{"compound": "amorphous ternary oxide containing gallium and zinc in a mole ratio of 1 to 1", "system": "O atom (bonded to 2 Ga and 1 Zn; 3.06 Å from the defect) at an O vacancy holding one H (charge +1; as H on metal; the missing O was bonded to 2 Ga and 1 Zn; nearest metals Ga at 1.8 Å, Zn at 2.1 Å, Ga at 2.8 Å, Zn at 2.9 Å and Ga at 3.2 Å)", "method": "HSE06 on r2SCAN geometries", "remark": "such values missed their lab check; a learned potential made the glass", "¹⁷O NMR quadrupolar coupling parameter C_Q [MHz]": 6.18}
{"compound": "non-crystalline In–Ga–Zn oxide with [In]:[Ga]:[Zn] = 2:3:1", "system": "O atom (bonded to 2 In and 1 Ga; 2.63 Å from the defect) at an O vacancy with one H 3.4 Å away (charge -1; as H on metal; the missing O was bonded to 2 In, 1 Ga and 1 Zn; the metals nearest to the vacant site are In at 1.5 Å, In at 1.8 Å, In at 2.6 Å, In at 2.8 Å and Ga at 3.4 Å)", "method": "HSE06 on r2SCAN geometries", "remark": "such values missed their lab check; a learned potential made the glass; metals trap two of the electrons, and in HSE06 such forms are almost never as stable as charge +1", "¹⁷O NMR quadrupolar coupling parameter C_Q [MHz]": 4.28}
{"compound": "amorphous ternary oxide containing indium and gallium in a mole ratio of 1 to 5", "system": "O atom (bonded to 1 In and 2 Ga; 2.38 Å from the defect) at interstitial H (charge -1; as H on metal; nearest metals Ga at 1.5 Å, In at 2.5 Å, Ga at 2.8 Å, Ga at 2.9 Å and Ga at 3.2 Å)", "method": "HSE06 on r2SCAN geometries", "remark": "such values missed their lab check; a learned potential made the glass; usually not the lowest form at this charge", "¹⁷O NMR quadrupolar coupling parameter C_Q [MHz]": -5.20}